Computed values

When the aqueous cleavage of the Ge-O bond of Ge(OH)3-OH by HF (3 further explicit waters, etchant at 1 mol/L, associative path) is calculated with ωB97M-V/SMD//B3LYP-D4 (remark: this method missed its lab check), the relative electronic energy of the product complex (separated reactants set to zero) is -46.1 kJ mol⁻¹.
We ran ωB97M-V/SMD//B3LYP-D4 on the Si–H cleavage reaction of Si(OH)₃-H with NH₂O⁻ in water (3 further explicit waters, etchant at 1 mol/L, associative path) (remark: this method missed its lab check) and found that its relative electronic energy of the product complex (separated reactants set to zero) is -134.1 kJ mol⁻¹.
When the HF-mediated splitting of the Zr–O bond in the ZrF₃-OSi(OH)₃ cluster model of zirconium silicate in aqueous media (3 further explicit waters, etchant at 1 mol/L, a path on which the metal first binds the new group) is calculated with ωB97M-V/SMD//B3LYP-D4 (remark: this method missed its lab check; includes the metal's uptake of water; the metal may hold too few waters; forms with a further bridge, which can be much lower, were left out), the relative electronic energy of the product complex (separated reactants set to zero) is -148.0 kJ mol⁻¹.
We ran ωB97M-V/SMD//B3LYP-D4 on Si–N bond cleavage in the silicon nitride cluster model Si(NHSiH₃)(NH₂)₂-NH₂ by HF with HCl in aqueous solution (3 further explicit waters, etchant at 1 mol/L, its parts already together, associative path) (remark: this method missed its lab check) and found that its relative electronic energy of the product complex (separated reactants set to zero) is -246.6 kJ mol⁻¹.
We ran ωB97M-V/SMD//B3LYP-D4 on silicon nitride Si-N scission by HF₂⁻ with NH₄⁺ (aqueous, cluster model Si(OH)₂F-NHSiH₃) (3 further explicit waters, etchant at 1 mol/L, its parts already together, associative path) (remark: this method missed its lab check) and found that its relative electronic energy of the product complex (separated reactants set to zero) is -112.6 kJ mol⁻¹.
We ran ωB97M-V/SMD//B3LYP-D4 on the aqueous cleavage of the Si-O bond of SiF3-OTi(OH)3 (a cluster model of a silicate of Ti) by HF with H3O⁺ (3 further explicit waters, etchant at 1 mol/L, its parts already together, associative path) (remark: this method missed its lab check; includes the metal's uptake of water; the metal may hold too few waters; forms with a further bridge, which can be much lower, were left out) and found that its relative electronic energy of the product complex (separated reactants set to zero) is -128.6 kJ mol⁻¹.
We ran ωB97M-V/SMD//B3LYP-D4 on the breaking of the silicon–silicon bond in Si(OH)₃-Si(SiH₃)(GeH₃)₂ (a molecular model of SiGe) by the F⁻ ion in water (3 further explicit waters, etchant at 1 mol/L, associative path) (remark: this method missed its lab check) and found that its relative electronic energy of the product complex (separated reactants set to zero) is -139.2 kJ mol⁻¹.
When H₃PO₄-mediated Ge–O bond scission in the GeO₂ model cluster Ge(OGeH₃)₂(OH)-OGeH₃ in water (3 further explicit waters, etchant at 1 mol/L, associative path) is calculated with ωB97M-V/SMD//B3LYP-D4 (remark: this method missed its lab check), the relative electronic energy of the product complex (separated reactants set to zero) is -50.7 kJ mol⁻¹.